DFT results

Ag3Hg2In3Te4Se4 (P2)
functional: PBEsol
energy of mixing ΔE_mix (reference states: Ag₃Hg₂In₃Te₈ and Ag₃Hg₂In₃Se₈, both in space group P4̄): 11.62 meV/atom

Ag₃Hg₂In₃Te₆Se₂ (#1)
functional: rMS-RPBEl
remark: doubtful: it includes the strain energy of another functional's geometry
energy of mixing ΔE_mix (reference states: Ag₃Hg₂In₃Te₈ and Ag₃Hg₂In₃Se₈, both in space group P4̄): 7.996 meV/atom